{"compound": "GaAs0.0625Sb0.9375/In0.0625Al0.9375As heterojunction on a (001) In0.49Ga0.51As substrate", "method": "HSE06 with spin–orbit coupling", "conduction band offset E_c(In0.0625Al0.9375As) − E_c(GaAs0.0625Sb0.9375) [eV]": -0.218, "valence band offset E_v(GaAs0.0625Sb0.9375) − E_v(In0.0625Al0.9375As) [eV]": 1.25, "calculated energy gap of GaAs0.0625Sb0.9375 [eV]": 0.667, "calculated energy gap of In0.0625Al0.9375As [eV]": 1.70}
{"compound": "In0.75Ga0.25As0.5625P0.4375/In0.375Al0.625As heterojunction on a (001) InP substrate", "method": "HSE06 with spin–orbit coupling", "conduction band offset E_c(In0.375Al0.625As) − E_c(In0.75Ga0.25As0.5625P0.4375) [eV]": 0.602, "valence band offset E_v(In0.75Ga0.25As0.5625P0.4375) − E_v(In0.375Al0.625As) [eV]": 0.115, "calculated energy gap of In0.75Ga0.25As0.5625P0.4375 [eV]": 0.894, "calculated energy gap of In0.375Al0.625As [eV]": 1.61}
{"compound": "β-In0.25Ga1.75O3/β-AlGaO3 heterojunction on a (001) β-Ga2O3 substrate", "method": "a dielectric-dependent hybrid with spin–orbit coupling", "conduction band offset E_c(β-AlGaO3) − E_c(β-In0.25Ga1.75O3) [eV]": 1.07, "calculated energy gap of β-In0.25Ga1.75O3 [eV]": 4.86, "calculated energy gap of β-AlGaO3 [eV]": 6.04}
{"compound": "InAs/In0.5Al0.5As0.8125Sb0.1875 heterojunction on a (001) AlSb substrate", "method": "HSE06 with spin–orbit coupling", "conduction band offset E_c(In0.5Al0.5As0.8125Sb0.1875) − E_c(InAs) [eV]": 0.614, "valence band offset E_v(InAs) − E_v(In0.5Al0.5As0.8125Sb0.1875) [eV]": -0.00267, "calculated energy gap of InAs [eV]": 0.175, "calculated energy gap of In0.5Al0.5As0.8125Sb0.1875 [eV]": 0.787}
{"compound": "In0.3125Ga0.6875As/InP on In0.25Ga0.75As(001)", "method": "HSE06 with spin–orbit coupling", "conduction band offset E_c(InP) − E_c(In0.3125Ga0.6875As) [eV]": 0.203, "valence band offset E_v(In0.3125Ga0.6875As) − E_v(InP) [eV]": 0.400, "calculated energy gap of In0.3125Ga0.6875As [eV]": 0.809, "calculated energy gap of InP [eV]": 1.41}
{"compound": "In0.0625Ga0.9375As0.6875P0.3125/In0.5Ga0.5As0.125P0.875 heterojunction on a (001) GaAs substrate", "method": "HSE06 with spin–orbit coupling", "conduction band offset E_c(In0.5Ga0.5As0.125P0.875) − E_c(In0.0625Ga0.9375As0.6875P0.3125) [eV]": 0.0363, "valence band offset E_v(In0.0625Ga0.9375As0.6875P0.3125) − E_v(In0.5Ga0.5As0.125P0.875) [eV]": 0.272, "calculated energy gap of In0.0625Ga0.9375As0.6875P0.3125 [eV]": 1.47, "calculated energy gap of In0.5Ga0.5As0.125P0.875 [eV]": 1.78}
{"compound": "Al0.6875Ga0.3125N/AlN heterojunction on a (10−10) AlN substrate", "method": "HSE06 with spin–orbit coupling", "conduction band offset E_c(AlN) − E_c(Al0.6875Ga0.3125N) [eV]": 0.481, "calculated energy gap of Al0.6875Ga0.3125N [eV]": 4.86, "calculated energy gap of AlN [eV]": 5.64}
{"compound": "In0.875Ga0.125As/In0.625Al0.375P heterojunction on a (001) In0.625Al0.375As substrate", "method": "HSE06 with spin–orbit coupling", "conduction band offset E_c(In0.625Al0.375P) − E_c(In0.875Ga0.125As) [eV]": 0.956, "valence band offset E_v(In0.875Ga0.125As) − E_v(In0.625Al0.375P) [eV]": 0.523, "calculated energy gap of In0.875Ga0.125As [eV]": 0.362, "calculated energy gap of In0.625Al0.375P [eV]": 1.84}
{"compound": "In0.625Ga0.375As0.875P0.125/In0.5Al0.5As0.5P0.5 heterojunction on a (001) InP substrate", "method": "HSE06 with spin–orbit coupling", "conduction band offset E_c(In0.5Al0.5As0.5P0.5) − E_c(In0.625Ga0.375As0.875P0.125) [eV]": 0.749, "valence band offset E_v(In0.625Ga0.375As0.875P0.125) − E_v(In0.5Al0.5As0.5P0.5) [eV]": 0.368, "calculated energy gap of In0.625Ga0.375As0.875P0.125 [eV]": 0.659, "calculated energy gap of In0.5Al0.5As0.5P0.5 [eV]": 1.78}
{"compound": "In0.875Ga0.125As/AlAs0.625Sb0.375 heterojunction on a (001) In0.375Al0.625As substrate", "method": "HSE06 with spin–orbit coupling", "conduction band offset E_c(AlAs0.625Sb0.375) − E_c(In0.875Ga0.125As) [eV]": 0.974, "valence band offset E_v(In0.875Ga0.125As) − E_v(AlAs0.625Sb0.375) [eV]": 0.205, "calculated energy gap of In0.875Ga0.125As [eV]": 0.376, "calculated energy gap of AlAs0.625Sb0.375 [eV]": 1.55}
{"compound": "InAs/In0.8125Al0.1875As0.9375P0.0625 heterojunction on a (001) InP substrate", "method": "HSE06 with spin–orbit coupling", "conduction band offset E_c(In0.8125Al0.1875As0.9375P0.0625) − E_c(InAs) [eV]": 0.294, "valence band offset E_v(InAs) − E_v(In0.8125Al0.1875As0.9375P0.0625) [eV]": 0.188, "calculated energy gap of InAs [eV]": 0.319, "calculated energy gap of In0.8125Al0.1875As0.9375P0.0625 [eV]": 0.801}
{"compound": "InAs/In0.3125Al0.6875As0.5625Sb0.4375 heterojunction on a (001) InP substrate", "method": "HSE06 with spin–orbit coupling", "conduction band offset E_c(In0.3125Al0.6875As0.5625Sb0.4375) − E_c(InAs) [eV]": 1.12, "valence band offset E_v(InAs) − E_v(In0.3125Al0.6875As0.5625Sb0.4375) [eV]": -0.0571, "calculated energy gap of InAs [eV]": 0.319, "calculated energy gap of In0.3125Al0.6875As0.5625Sb0.4375 [eV]": 1.38}
{"compound": "In0.25Ga0.75As0.25Sb0.75/GaSb heterojunction on a (001) GaSb substrate", "method": "HSE06 with spin–orbit coupling", "conduction band offset E_c(GaSb) − E_c(In0.25Ga0.75As0.25Sb0.75) [eV]": 0.331, "valence band offset E_v(In0.25Ga0.75As0.25Sb0.75) − E_v(GaSb) [eV]": -0.0426, "calculated energy gap of In0.25Ga0.75As0.25Sb0.75 [eV]": 0.301, "calculated energy gap of GaSb [eV]": 0.589}
{"compound": "In0.25Al0.75As0.375P0.625/ZnSe0.75Te0.25 on GaAs(110)", "method": "HSE06 with spin–orbit coupling", "remark": "this method failed a lab check: barrier for electrons", "conduction band offset E_c(ZnSe0.75Te0.25) − E_c(In0.25Al0.75As0.375P0.625) [eV]": 0.0168}
{"compound": "In0.9375Ga0.0625As/AlAs0.25Sb0.75 heterojunction on a (001) In0.875Al0.125As substrate", "method": "HSE06 with spin–orbit coupling", "conduction band offset E_c(AlAs0.25Sb0.75) − E_c(In0.9375Ga0.0625As) [eV]": 1.24, "valence band offset E_v(In0.9375Ga0.0625As) − E_v(AlAs0.25Sb0.75) [eV]": -0.0850, "calculated energy gap of In0.9375Ga0.0625As [eV]": 0.322, "calculated energy gap of AlAs0.25Sb0.75 [eV]": 1.47}
{"compound": "Ge/Si0.46875Ge0.53125 heterojunction on a (001) Si0.5Ge0.5 substrate", "method": "HSE06 with spin–orbit coupling", "conduction band offset E_c(Si0.46875Ge0.53125) − E_c(Ge) [eV]": -0.204, "valence band offset E_v(Ge) − E_v(Si0.46875Ge0.53125) [eV]": 0.488, "calculated energy gap of Ge [eV]": 0.681, "calculated energy gap of Si0.46875Ge0.53125 [eV]": 0.965}
{"compound": "Si0.125Ge0.875/Si0.78125Ge0.21875 on Si0.5Ge0.5(001)", "method": "HSE06 with spin–orbit coupling", "conduction band offset E_c(Si0.78125Ge0.21875) − E_c(Si0.125Ge0.875) [eV]": -0.462, "valence band offset E_v(Si0.125Ge0.875) − E_v(Si0.78125Ge0.21875) [eV]": 0.556, "calculated energy gap of Si0.125Ge0.875 [eV]": 0.777, "calculated energy gap of Si0.78125Ge0.21875 [eV]": 0.870}
{"compound": "CaSnO3/PbTiO3 on SrHf0.25Ti0.75O3(001)", "method": "a dielectric-dependent hybrid with spin–orbit coupling", "remark": "this method failed a lab check: barrier for electrons", "conduction band offset E_c(PbTiO3) − E_c(CaSnO3) [eV]": -0.682}
{"compound": "AlP0.375Sb0.625/In0.1875Ga0.8125As heterojunction on a (001) GaAs0.75Sb0.25 substrate", "method": "HSE06 with spin–orbit coupling", "conduction band offset E_c(In0.1875Ga0.8125As) − E_c(AlP0.375Sb0.625) [eV]": -0.457, "valence band offset E_v(AlP0.375Sb0.625) − E_v(In0.1875Ga0.8125As) [eV]": 0.136, "calculated energy gap of AlP0.375Sb0.625 [eV]": 1.23, "calculated energy gap of In0.1875Ga0.8125As [eV]": 0.911}
{"compound": "NaSbO3/PbTi0.75Ge0.25O3 on LSAT(001)", "method": "a dielectric-dependent hybrid with spin–orbit coupling", "remark": "this method failed a lab check: barrier for electrons", "conduction band offset E_c(PbTi0.75Ge0.25O3) − E_c(NaSbO3) [eV]": 0.867}
{"compound": "ZnS0.5Te0.5/AlP heterojunction on a (110) GaAs0.71P0.29 substrate", "method": "HSE06 with spin–orbit coupling", "remark": "this method failed a lab check: barrier for electrons", "conduction band offset E_c(AlP) − E_c(ZnS0.5Te0.5) [eV]": -0.531}
{"compound": "AgNbO3/Ba0.5Sr0.5Zr0.25Hf0.75O3 heterojunction on a (001) PrScO3 substrate", "method": "a dielectric-dependent hybrid with spin–orbit coupling", "remark": "this method failed a lab check: barrier for electrons", "conduction band offset E_c(Ba0.5Sr0.5Zr0.25Hf0.75O3) − E_c(AgNbO3) [eV]": 2.52}
{"compound": "In0.5625Ga0.4375As/In0.625Al0.375As0.5P0.5 on InP(001)", "method": "HSE06 with spin–orbit coupling", "conduction band offset E_c(In0.625Al0.375As0.5P0.5) − E_c(In0.5625Ga0.4375As) [eV]": 0.584, "valence band offset E_v(In0.5625Ga0.4375As) − E_v(In0.625Al0.375As0.5P0.5) [eV]": 0.396, "calculated energy gap of In0.5625Ga0.4375As [eV]": 0.601, "calculated energy gap of In0.625Al0.375As0.5P0.5 [eV]": 1.58}
{"compound": "NaSbO3/AgNbO3 heterojunction on a (001) NdGaO3 substrate", "method": "a dielectric-dependent hybrid with spin–orbit coupling", "remark": "this method failed a lab check: barrier for electrons", "conduction band offset E_c(AgNbO3) − E_c(NaSbO3) [eV]": 0.290}
{"compound": "β-Al0.25Ga1.75O3/β-AlGaO3 heterojunction on a (010) β-Al0.5Ga1.5O3 substrate", "method": "a dielectric-dependent hybrid with spin–orbit coupling", "conduction band offset E_c(β-AlGaO3) − E_c(β-Al0.25Ga1.75O3) [eV]": 0.853, "calculated energy gap of β-Al0.25Ga1.75O3 [eV]": 5.38, "calculated energy gap of β-AlGaO3 [eV]": 6.26}
{"compound": "In0.3125Ga0.6875P/ZnSe on Ge(110)", "method": "HSE06 with spin–orbit coupling", "remark": "this method failed a lab check: barrier for electrons", "conduction band offset E_c(ZnSe) − E_c(In0.3125Ga0.6875P) [eV]": -0.108}
{"compound": "Si0.9375Sn0.0625/Si on Si(001)", "method": "HSE06 with spin–orbit coupling", "conduction band offset E_c(Si) − E_c(Si0.9375Sn0.0625) [eV]": 0.0195, "valence band offset E_v(Si0.9375Sn0.0625) − E_v(Si) [eV]": 0.257, "calculated energy gap of Si0.9375Sn0.0625 [eV]": 0.846, "calculated energy gap of Si [eV]": 1.12}
{"compound": "InAs/In0.1875Al0.8125As0.8125Sb0.1875 heterojunction on a (001) InP substrate", "method": "HSE06 with spin–orbit coupling", "conduction band offset E_c(In0.1875Al0.8125As0.8125Sb0.1875) − E_c(InAs) [eV]": 1.04, "valence band offset E_v(InAs) − E_v(In0.1875Al0.8125As0.8125Sb0.1875) [eV]": 0.334, "calculated energy gap of InAs [eV]": 0.319, "calculated energy gap of In0.1875Al0.8125As0.8125Sb0.1875 [eV]": 1.69}
{"compound": "In0.8125Ga0.1875As/Al0.25Ga0.75As0.75Sb0.25 heterojunction on a (001) InP substrate", "method": "HSE06 with spin–orbit coupling", "conduction band offset E_c(Al0.25Ga0.75As0.75Sb0.25) − E_c(In0.8125Ga0.1875As) [eV]": 0.575, "valence band offset E_v(In0.8125Ga0.1875As) − E_v(Al0.25Ga0.75As0.75Sb0.25) [eV]": -0.0977, "calculated energy gap of In0.8125Ga0.1875As [eV]": 0.421, "calculated energy gap of Al0.25Ga0.75As0.75Sb0.25 [eV]": 0.899}
{"compound": "ZnTe/MgSe0.625Te0.375 heterojunction on a (110) GaSb substrate", "method": "HSE06 with spin–orbit coupling", "conduction band offset E_c(MgSe0.625Te0.375) − E_c(ZnTe) [eV]": -0.135, "valence band offset E_v(ZnTe) − E_v(MgSe0.625Te0.375) [eV]": 1.03, "calculated energy gap of ZnTe [eV]": 1.95, "calculated energy gap of MgSe0.625Te0.375 [eV]": 2.84}
{"compound": "In0.9375Ga0.0625As/InAs0.5P0.5 heterojunction on a (001) In0.875Al0.125As substrate", "method": "HSE06 with spin–orbit coupling", "conduction band offset E_c(InAs0.5P0.5) − E_c(In0.9375Ga0.0625As) [eV]": 0.235, "valence band offset E_v(In0.9375Ga0.0625As) − E_v(InAs0.5P0.5) [eV]": 0.186, "calculated energy gap of In0.9375Ga0.0625As [eV]": 0.322, "calculated energy gap of InAs0.5P0.5 [eV]": 0.743}
{"compound": "Hg0.375Zn0.625S0.25Te0.75/MgS heterojunction on a (001) Zn0.5625Cd0.4375Se substrate", "method": "HSE06 with spin–orbit coupling", "conduction band offset E_c(MgS) − E_c(Hg0.375Zn0.625S0.25Te0.75) [eV]": 1.01, "valence band offset E_v(Hg0.375Zn0.625S0.25Te0.75) − E_v(MgS) [eV]": 2.47, "calculated energy gap of Hg0.375Zn0.625S0.25Te0.75 [eV]": 0.822, "calculated energy gap of MgS [eV]": 4.31}